DFT results

## Co(iPr-amd)2 adsorbed on Al/Co-terminated CoAl(110), iPr-amd: N,N'-diisopropylacetamidinate
detailed balance with unit sticking on rev-vdW-DF2 results
remark: this method missed its lab check on binding energies; the program warned about an electronic state
log10 of the desorption rate constant in s⁻¹ (200 °C): -8.0
log10 of the desorption rate constant in s⁻¹ (300 °C): -2.9
log10 of the desorption rate constant in s⁻¹ (400 °C): 0.6

## MoO2Cl on Si-terminated tetragonal MoSi2(112)
detailed balance with unit sticking on rev-vdW-DF2 results
remark: this method missed its lab check on binding energies; the surface itself rearranges
log10 of the desorption rate constant in s⁻¹ (200 °C): -31.4
log10 of the desorption rate constant in s⁻¹ (300 °C): -22.7
log10 of the desorption rate constant in s⁻¹ (400 °C): -16.6

## Al(C2H5)Cl2/RhAl(110) with mixed Al/Rh termination
detailed balance with unit sticking on optB88-vdW//rev-vdW-DF2 results
remark: the same calculation in rev-vdW-DF2 missed its lab check on binding energies
log10 of the desorption rate constant in s⁻¹ (200 °C): -2.7
log10 of the desorption rate constant in s⁻¹ (300 °C): 0.7
log10 of the desorption rate constant in s⁻¹ (400 °C): 3.1

## CH3CCH on the Al-terminated (110) surface of Al3Ta
detailed balance with unit sticking on rev-vdW-DF2 results
remark: this method missed its lab check on binding energies
log10 of the desorption rate constant in s⁻¹ (200 °C): 0.0
log10 of the desorption rate constant in s⁻¹ (300 °C): 3.0
log10 of the desorption rate constant in s⁻¹ (400 °C): 5.1

## cyclo[CH2CH2CH2CHCH]* on Si-terminated IrSi(011) (lattice axes b < a < c)
detailed balance with unit sticking on optB88-vdW//rev-vdW-DF2 results
remark: the same calculation in rev-vdW-DF2 missed its lab check on binding energies
log10 of the desorption rate constant in s⁻¹ (200 °C): 5.6
log10 of the desorption rate constant in s⁻¹ (300 °C): 7.8
log10 of the desorption rate constant in s⁻¹ (400 °C): 9.3

## SiClF3 adsorbed on the Si-terminated C54 TiSi2(111) surface
detailed balance with unit sticking on rev-vdW-DF2 results
remark: this method missed its lab check on binding energies
log10 of the desorption rate constant in s⁻¹ (200 °C): 13.5
log10 of the desorption rate constant in s⁻¹ (300 °C): 13.8
log10 of the desorption rate constant in s⁻¹ (400 °C): 13.9

## SiH3CH3 adsorbed on Si-terminated ZrSi2(021) (axes c < a < b)
detailed balance with unit sticking on rev-vdW-DF2 results
remark: this method missed its lab check on binding energies
log10 of the desorption rate constant in s⁻¹ (200 °C): 11.1
log10 of the desorption rate constant in s⁻¹ (300 °C): 11.7
log10 of the desorption rate constant in s⁻¹ (400 °C): 12.2

## RhH(CO)4 on the (111) surface of rhodium
detailed balance with unit sticking on optB88-vdW//rev-vdW-DF2 results
remark: the same calculation in rev-vdW-DF2 missed its lab check on binding energies; a bond is so stretched that an adsorbate may be little more than its pieces; some starts fell apart, so it may be short-lived
log10 of the desorption rate constant in s⁻¹ (200 °C): -20.1
log10 of the desorption rate constant in s⁻¹ (300 °C): -13.4
log10 of the desorption rate constant in s⁻¹ (400 °C): -8.7

## C2H4 adsorbed on Ru/Si-terminated CsCl-type RuSi(110)
detailed balance with unit sticking on rev-vdW-DF2 results
remark: this method missed its lab check on binding energies
log10 of the desorption rate constant in s⁻¹ (200 °C): 6.7
log10 of the desorption rate constant in s⁻¹ (300 °C): 8.3
log10 of the desorption rate constant in s⁻¹ (400 °C): 9.5

## CH3NCH2 on the (110) surface of tungsten
detailed balance with unit sticking on optB88-vdW//rev-vdW-DF2 results
remark: the same calculation in rev-vdW-DF2 missed its lab check on binding energies
log10 of the desorption rate constant in s⁻¹ (200 °C): -10.7
log10 of the desorption rate constant in s⁻¹ (300 °C): -5.8
log10 of the desorption rate constant in s⁻¹ (400 °C): -2.3

## AlH2Cl adsorbed on Cu(111)
detailed balance with unit sticking on r2SCAN+rVV10//rev-vdW-DF2 results
remark: the same calculation in rev-vdW-DF2 missed its lab check on binding energies
log10 of the desorption rate constant in s⁻¹ (200 °C): -5.2
log10 of the desorption rate constant in s⁻¹ (300 °C): -1.4
log10 of the desorption rate constant in s⁻¹ (400 °C): 1.2

## Cl adatom on Si-terminated TaSi2(10-12)
detailed balance with unit sticking on r2SCAN+rVV10//rev-vdW-DF2 results
remark: the same calculation in rev-vdW-DF2 missed its lab check on binding energies
log10 of the desorption rate constant in s⁻¹ (200 °C): -24.7
log10 of the desorption rate constant in s⁻¹ (300 °C): -17.9
log10 of the desorption rate constant in s⁻¹ (400 °C): -13.1

## HCN on the Al-terminated (100) surface of RuAl
detailed balance with unit sticking on optB88-vdW//rev-vdW-DF2 results
remark: the same calculation in rev-vdW-DF2 missed its lab check on binding energies
log10 of the desorption rate constant in s⁻¹ (200 °C): 1.8
log10 of the desorption rate constant in s⁻¹ (300 °C): 4.5
log10 of the desorption rate constant in s⁻¹ (400 °C): 6.4

## cyclo-C(CH2CH3)(SiI3)CHCHCHCH adsorption structure on NiSi(111) with Ni/Si surface termination
detailed balance with unit sticking on optB88-vdW//rev-vdW-DF2 results
remark: the same calculation in rev-vdW-DF2 missed its lab check on binding energies
log10 of the desorption rate constant in s⁻¹ (200 °C): 1.5
log10 of the desorption rate constant in s⁻¹ (300 °C): 4.9
log10 of the desorption rate constant in s⁻¹ (400 °C): 7.3

## MoI3 on the Si-terminated (110) surface of Mo3Si
detailed balance with unit sticking on RPBE//rev-vdW-DF2 results
remark: the same calculation in rev-vdW-DF2 missed its lab check on binding energies
log10 of the desorption rate constant in s⁻¹ (200 °C): -15.8
log10 of the desorption rate constant in s⁻¹ (300 °C): -9.8
log10 of the desorption rate constant in s⁻¹ (400 °C): -5.7

## C2H4 on the Si-terminated (10-12) surface of NbSi2
detailed balance with unit sticking on RPBE//rev-vdW-DF2 results
remark: the same calculation in rev-vdW-DF2 missed its lab check on binding energies
log10 of the desorption rate constant in s⁻¹ (200 °C): 12.6
log10 of the desorption rate constant in s⁻¹ (300 °C): 13.4
log10 of the desorption rate constant in s⁻¹ (400 °C): 13.9